beta-gallium sesquioxide (C2/m, #12), V_Ga-H_i complex, charge -1, spin 1/2, on the Ga site with 4 O at a mean 1.84 Å, about Cs symmetry, nucleus: Ga with 4 O at 1.82 to 1.86 Å, 4.27 Å from the atom with the most spin by PBEsol on HSE06 geometries -> nuclear quadrupole coupling constant (NQCC) of gallium-69 15.0 MHz, integrated spin magnetization in the atom's Voronoi volume 0.000 electrons